Simulation summary

Formula, Space group, Case, Theory, Remark, γ_surf [J/m^2]
Na5LiC6, Imm2, "(010) surface, 12.1 Å film", DFT (LDA), doubtful: it includes the strain energy of another functional's geometry, 0.46
PtSi4, P4/nbm, "(1 0 1) face, 5.4 Å thick", DFT (PBEsol), doubtful: it includes the strain energy of another functional's geometry, 1.06
HfZr3N4, P-6m2, "(11-20) surface, 6.3 Å film", vdW-DF, doubtful: it includes the strain energy of another functional's geometry, 2.53
LiBC5, Amm2, "(0 1 0) face, 11.5 Å thick", RPBE, doubtful: it includes the strain energy of another functional's geometry, 2.99
c-titanium disulfide, -, "(0 0 1) face, 9.8 Å thick", PET-MAD-S 1.6 (machine-learned potential), -, 0.47
Ti2WZrC4, R-3m, "(11-20) face, 7.8 Å thick", r2SCAN+rVV10, doubtful: it includes the strain energy of another functional's geometry, 3.56
Ni2Pt2Fe, R-3m, "(10-11) face, 6.9 Å thick", EAM (force field), -, 2.18
hcp yttrium, -, "(10-10) face, 9.3 Å thick", DFT (PBE), doubtful: it includes the strain energy of another functional's geometry, 1.01
PtCo2Ir, I-4m2, "(1 0 0) face, 5.5 Å thick", DFT (PBE), doubtful: it includes the strain energy of another functional's geometry, 2.71
clinopyroxene magnesium metagermanate, -, "(0 0 1) face, 5.1 Å thick", PBE+D3(BJ), doubtful: it includes the strain energy of another functional's geometry, 1.39
InCu2Sb, P-6m2, "(11-20) surface, 12.6 Å film", AM05, -, 1.01
NiCu, P4/mmm, "(1 1 0) face, 3.5 Å thick", DFT (PBEsol), -, 2.25